DFT (PBE) gives Ag6AlSb [Pmm2, no. 25] (-1% uniaxial strain along [010]) a lattice constant a of 4.794 Å, a lattice constant b of 5.980 Å, a lattice constant c of 5.168 Å, a density of 8.921 g/cm³, a mean distance to the nearest neighbour of 2.892 Å and a shortest distance from Al to its first shell of neighbours of 2.887 Å.
DFT (PBE) gives ordered Mg0.2Zn0.8Te [R3m, no. 160] a lattice constant a of 4.411 Å, a lattice constant c of 54.24 Å, a density of 5.034 g/cm³ and a mean distance to the nearest neighbour of 2.687 Å.
DFT (PBE) predicts that Ta3NbCr2N6 [Pm] (no spin) has a lattice constant a of 5.108 Å, a lattice constant b of 2.842 Å, a lattice constant c of 8.850 Å, a density of 10.65 g/cm³ and a mean distance to the nearest neighbour of 2.053 Å.
DFT (PBE) gives Mo3Fe3Ge2 [Pmmm, no. 47] (-4.5% uniaxial strain along [100]) a lattice constant a of 3.189 Å, a lattice constant b of 4.146 Å, a lattice constant c of 8.319 Å, a density of 9.066 g/cm³, a mean distance to the nearest neighbour of 2.589 Å and a shortest distance from Mo to its first shell of neighbours of 2.577 Å.
DFT (PBEsol) predicts that MnNiF4 [Cmmm, no. 65] (-2% biaxial strain in the (001) plane) has a lattice constant a of 6.539 Å, a lattice constant b of 6.588 Å, a lattice constant c of 3.210 Å, a density of 4.554 g/cm³, a mean distance to the nearest neighbour of 1.991 Å and a shortest distance from Ni to its first shell of neighbours of 1.968 Å.
DFT (r2SCAN) predicts that ordered CdS0.8Se0.2 [Imm2, no. 44] has a lattice constant a of 4.195 Å, a lattice constant b of 20.99 Å, a lattice constant c of 5.930 Å, a density of 4.893 g/cm³ and a mean distance to the nearest neighbour of 2.556 Å.
DFT (PBEsol) predicts that Sn3PtS7Se [R3m, no. 160] (-0.5% uniaxial strain along [0001]) has a lattice constant a of 7.395 Å, a lattice constant c of 17.45 Å, a density of 5.153 g/cm³, a mean distance to the nearest neighbour of 2.472 Å, a shortest distance from Pt to its first shell of neighbours of 2.381 Å and a longest distance from Pt to its first shell of neighbours of 2.386 Å.
PBE+D3(BJ) predicts that WV2ReS8 [P-6m2, no. 187] has a lattice constant a of 3.149 Å, a lattice constant c of 23.25 Å, a density of 6.056 g/cm³, a mean distance to the nearest neighbour of 2.369 Å, a shortest distance from W to its first shell of neighbours of 2.406 Å and a longest distance from W to its first shell of neighbours of 2.406 Å.
DFT (PBE) predicts that GeSiO4 [P21] has a lattice constant a of 5.079 Å, a lattice constant b of 5.116 Å, a lattice constant c of 7.144 Å, a density of 2.947 g/cm³ and a β of the conventional cell of 90.27 °.
DFT (PBE) predicts that IrPtAl2 [P4/mmm, no. 123] (+3% biaxial strain in the (001) plane) has a lattice constant a of 2.985 Å, a lattice constant c of 6.489 Å, a density of 12.68 g/cm³, a mean distance to the nearest neighbour of 2.648 Å, a shortest distance from Al to its first shell of neighbours of 2.634 Å and a longest distance from Al to its first shell of neighbours of 2.985 Å.
DFT (PBEsol) predicts that Fe2Co2BC [Pm, no. 6] (-3% uniaxial strain along [100]) has a lattice constant a of 4.225 Å, a lattice constant b of 2.868 Å, a lattice constant c of 4.545 Å, a density of 7.609 g/cm³, a mean distance to the nearest neighbour of 1.887 Å and a shortest distance from C to its first shell of neighbours of 1.863 Å.
DFT (PBE) predicts that HfNbO4 [P-4m2] (-1.2% uniaxial strain along [110]) has a lattice constant a of 3.565 Å, a lattice constant c of 5.158 Å, a density of 8.495 g/cm³, a mean distance to the nearest neighbour of 2.047 Å, a shortest distance from Hf to its first shell of neighbours of 2.057 Å and a longest distance from Hf to its first shell of neighbours of 2.057 Å.
DFT (PBE) gives DyFe8CuAl2 [I4_1/amd, no. 141] a lattice constant a of 10.09 Å and a lattice constant c of 6.374 Å.
r²SCAN+D3(BJ) gives ordered InSe0.5S0.5 [P-6m2, no. 187] (+2% biaxial strain in the (0001) plane) a lattice constant a of 4.025 Å, a lattice constant c of 16.39 Å, a density of 4.920 g/cm³, a mean distance to the nearest neighbour of 2.602 Å, a shortest distance from Se to its first shell of neighbours of 2.643 Å and a longest distance from Se to its first shell of neighbours of 2.643 Å.
DFT (PBEsol) gives CoAg2Cu [Pmm2, no. 25] (at 12 GPa) a lattice constant a of 2.606 Å, a lattice constant b of 4.338 Å, a lattice constant c of 4.605 Å, a density of 10.79 g/cm³, a mean distance to the nearest neighbour of 2.571 Å and a shortest distance from Co to its first shell of neighbours of 2.576 Å.
DFT (LDA) predicts that Na2Bi2Se3S [Imm2] has a lattice constant a of 5.728 Å, a lattice constant b of 5.780 Å, a lattice constant c of 11.78 Å, a density of 6.242 g/cm³ and a mean distance to the nearest neighbour of 2.842 Å.